Q: What does PBEsol give for Li2TaNbO6 (R-3)?
A: The direction-averaged hole mass m_h (harmonic mean) is 1.680 m_e, the VRH shear modulus G is 99.19 GPa, the E_VRH is 242.9 GPa, the C11 is 268.7 GPa and the C12 is 50.54 GPa.

Task: estimate the PBEsol result for the (11-20) facet of 9R Li (film 6.1 angstroms in thickness).
Answer: average nearest-neighbor distance ⟨d_NN⟩ 2.964 Å, height difference between the highest and lowest nuclei in the film 4.835 Å and minimum nearest-neighbour distance 2.906 Å

Q: What does PBEsol give for Ba2SnPbO6 (Fm-3m)?
A: The ΔH_f is -2.04 eV/atom.

Task: estimate the PBE result for a neutral W-on-Ru antisite in WRu (P-6m2) (Ru-rich environment, 36 atoms per supercell) (remark: doubtful: it includes the strain energy of another functional's geometry).
Answer: formation enthalpy 0.99 eV

Q: What does PBEsol give for a (0001) film of Sb (about 11 Å thick, with As for the outermost Sb) (remark: doubtful)?
A: The N(E) within ~0.2 eV of E_F is 0.169 states/eV per atom.

Task: estimate the PBE result for MgYLu (C2).
Answer: volume per atom 28.8 Å³ per atom

Task: estimate the LDA result for a neutral N-site vacancy (site 4 of 4) in GeSi2N4 (P2_1/m) (28-atom cell, chemical potentials of the pure elements) (remark: doubtful: it includes the strain energy of another functional's geometry).
Answer: formation enthalpy 4.91 eV

Q: What does r²SCAN give for BaCa3F4Cl4 (I4mm)?
A: The ΔH_f is -3.51 eV/atom.

Task: estimate the PBE result for the (111) facet of Cu3Au-type Pt3Ni (film 9.0 angstroms in thickness) (remark: not the ground state).
Answer: N(E) within ~0.2 eV of E_F 1.705 states/eV per atom, spin polarization P close to the Fermi level -44.95 % and largest local magnetic moment (spin contribution) 0.880 μB

Task: estimate the optB86b-vdW result for a (010) slab of CoFe (roughly 8 Å in thickness, corresponding to a {110} face of the cubic parent).
Answer: electron work function 5.11 eV

Q: What does PBEsol give for a freestanding sheet of Sc2SeTe2 (remark: doubtful)?
A: The VBM depth below vacuum is 5.33 eV.

Q: What does PBE give for a neutral Nb-on-Ta antisite in TaNbCo6 (P4/mmm) (32-atom cell)?
A: The mean outward relaxation of the nearest neighbours around the defect is -0.002 Å and the maximum atomic displacement in the host lattice is 0.002 Å.